First-principles data

With r²SCAN, we obtain for HfTiC2 (R-3m) a bulk modulus of 250 GPa.
Calculations on Ba4TiSb4 (P-43n) with r²SCAN+rVV10 yield a bulk modulus of 34 GPa.